Task: estimate the r²SCAN result for A15 Mo3Ge (space group Pm-3n).
Answer: bulk modulus B$_{0}$ 253 GPa

Q: What does r²SCAN give for NdCo12B6 (space group R-3m, #166)?
A: The bulk modulus B$_{0}$ is 214 GPa.

Q: What does r²SCAN give for La2ZnO4 (space group Pnma)?
A: The bulk modulus B$_{0}$ is 94 GPa.

Task: estimate the r²SCAN+rVV10 result for Hf2NbTe2 (space group I4/mmm).
Answer: bulk modulus B$_{0}$ 59 GPa

Q: What does r²SCAN+rVV10 give for bunsenite (NiO)?
A: The bulk modulus B$_{0}$ is 224 GPa.
As measured, it has a bulk modulus of 190 GPa (rocksalt).

Task: estimate the r²SCAN result for CaIn$_{5}$O$_{8}$ (space group R$\bar{3}$m).
Answer: bulk modulus B$_{0}$ 144 GPa

Q: What does r²SCAN give for UFeRh$_{2}$ (space group P4/mmm)?
A: The bulk modulus B$_{0}$ is 170 GPa.

Q: What does r²SCAN give for YMg$_{16}$Al$_{12}$ (space group I$\bar{4}$3m)?
A: The bulk modulus B$_{0}$ is 56 GPa.